O vacancy with added H and OH near the interface of HfO2/SiO2 on Si0.75Ge0.25(001) strained to Si, 0.1 Å deep in amorphous SiO2, taking interface 1, its contact with the top (001) face of Si0.75Ge0.25, as the origin
functional: DFT-HSE06
remark: one site in one model; shallow levels aren't counted; a lower structure may be missing
thermodynamically stable charge state for all Fermi levels in the Si0.75Ge0.25 gap: 0.00 e

O vacancy near the interface of SiO2 on Si-strained Si0.75Ge0.25(110), 2-coordinated site (all Si) in amorphous SiO2, 0.9 Å away from interface 2
functional: HISS
remark: one site in one model; shallow levels aren't counted
thermodynamically stable charge state for all Fermi levels in the Si0.75Ge0.25 gap: 0.00 e